Simulation summary

Ba<sub>2</sub>CuF<sub>6</sub> (space group No. 64) by HSE06 hybrid DFT → computed gap between filled and empty levels 4.753 eV, largest spin moment on one atom 0.807 μB
Hg6ZnSe3Te4 (space group Cm), neutral Se-on-Hg antisite (site 5 of 6), 42-atom cell by HISS+SOC → computed gap between filled and empty levels 0.057 eV
4H-tin disulfide (space group No. 186), Mo<sub>Sn</sub>, on 1 of 8 sublattice sites by HSE06 hybrid DFT → computed gap between filled and empty levels 0.804 eV, net spin moment of the cell 2 μB, largest spin moment on one atom 1.617 μB
Sr<sub>3</sub>SiCl<sub>2</sub> (space group No. 12), S<sub>Cl</sub>, on 1 of 10 sublattice sites by r2SCAN meta-GGA → computed gap between filled and empty levels 0.000 eV
yttrium pentaphosphide (space group No. 11) by WC → computed gap between filled and empty levels 0.090 eV
scheelite-type strontium molybdate, Ni<sub>Mo</sub>, on 1 of 4 sublattice sites by r2SCAN meta-GGA → computed gap between filled and empty levels 0.495 eV
Ga<sub>2</sub>PSb (space group No. 1) by DFT (PBEsol) → computed gap between filled and empty levels 0.073 eV
PdCuGaO<sub>4</sub> (space group No. 74), Vac<sub>Ga</sub> (q = 0), 28-atom host supercell by DFT (PBEsol) → computed gap between filled and empty levels 0.000 eV
LiLa2FeO6 (space group R-3), Ru substituting for Li, 1 in 4 by HSE06 hybrid DFT (remark: not the ground state) → computed gap between filled and empty levels 2.162 eV, net spin moment of the cell 17 μB, largest spin moment on one atom 3.350 μB
Ag<sub>3</sub>TeSe<sub>3</sub>Br (space group No. 160), As<sub>Se</sub>, on 1 of 12 sublattice sites by HSE06 hybrid DFT → computed gap between filled and empty levels 0.930 eV, net spin moment of the cell 1 μB, largest spin moment on one atom 0.385 μB
RuAl<sub>2</sub> (space group No. 139), Ta<sub>Ru</sub>, on 1 of 9 sublattice sites by SOGGA → computed gap between filled and empty levels 0.000 eV
In<sub>2</sub>PAs (space group No. 25) by BEEF-vdW → computed gap between filled and empty levels 0.076 eV
NiRhF<sub>6</sub> (space group No. 149), F<sub>i</sub> (q = 0), 24-atom host supercell by HSE06 hybrid DFT → computed gap between filled and empty levels 1.960 eV, net spin moment of the cell 8 μB, largest spin moment on one atom 1.794 μB
chalcopyrite ZnSnP2 (space group I-42d), Mo substituting for Zn, 1 in 8 by vdW-DF3-opt1 → computed gap between filled and empty levels 0.000 eV
In<sub>2</sub>AsSb (space group No. 6), Si<sub>Sb</sub> (site 3 of 3), on 1 of 6 sublattice sites by HSE06 hybrid DFT → computed gap between filled and empty levels 0.000 eV
In<sub>3</sub>AlAs<sub>4</sub> (space group No. 6), Ge<sub>Al</sub> (site 1 of 2), on 1 of 4 sublattice sites by TM → computed gap between filled and empty levels 0.000 eV